Simulation summary

| compound | space group | system | method | result |
|---|---|---|---|---|
| rock-salt HfC | - | - | DFT-PBEsol | density of states within about 0.2 eV of the Fermi energy 0.144 states/eV per atom; isotropically averaged Drude plasma energy 3.559 eV; ρ_0λ averaged over transport directions 26.97 10⁻¹⁶ Ω m² |
| hexagonal FeB | P6̄m2, No. 187 | +2.25% biaxial strain in the (11-20) plane, other dimensions held | DFT-PBEsol | density of states within about 0.2 eV of the Fermi energy 0.488 states/eV per atom; mean Fermi velocity ⟨v_F⟩ 3.329 10⁵ m/s; strain energy 18.69 meV per atom; average in-plane stress (tensile positive) 15.92 GPa |